Simulation summary

| compound | symmetry | functional | result |
|---|---|---|---|
| Nb2WMoC4 | Cm | PET-OMat-S (machine-learned potential) | shear modulus (Hill average) 176.1 GPa; Young's modulus (Hill average) 444.4 GPa; Poisson's ratio (Hill average) 0.262; longitudinal speed of sound in a polycrystal 7.543 km/s; transverse speed of sound in a polycrystal 4.284 km/s; elastic Debye temperature 635.4 K |
| TiIr2Zn | P4/mmm | PET-OMAD-S (machine-learned potential) | shear modulus (Hill average) 70.90 GPa; Young's modulus (Hill average) 192.8 GPa; elastic constant C11 333.7 GPa; elastic constant C12 141.6 GPa; elastic constant C13 219.3 GPa; elastic constant C33 238.8 GPa |